SiO₂ on (001) silicon (model 3), Si atom (bonded to 4 Si at 2.35 to 2.48 Å; 2.2 Å from the defect's centre; 7.6 Å into the Si from the interface) at a Si vacancy (charge -1; spin moment 1 μB; 8.8 Å into the Si from the interface) in a stack
functional: PBEsol ΔSCF on HSE06 geometries
remark: atoms' shifts narrowly missed their lab check; one small model of the interface; the mean of any spin-split line; atoms move off their sites; the frozen core made Si's shifts 12% too large in test molecules
core-level Si 2p binding-energy shift (relative to the mean line inside the Si without the defect): -0.42 eV